r2SCAN predicts that a Zn atom (bonded to 4 O; 2.51 Å from the defect) at interstitial H (charge +1; as a hydroxyl; nearest metals Zn at 2.5 Å, Zn at 2.5 Å, In at 2.8 Å, Zn at 3.4 Å and In at 3.5 Å) in a-InGaZnO4 (low density, 5.53 g/cc) (remark: such values missed their lab check; a learned potential made the glass; the sign means little, as η is near 1) has a quadrupole coupling C_Q of ⁶⁷Zn of 16.4 MHz and a field-gradient asymmetry η of 0.96.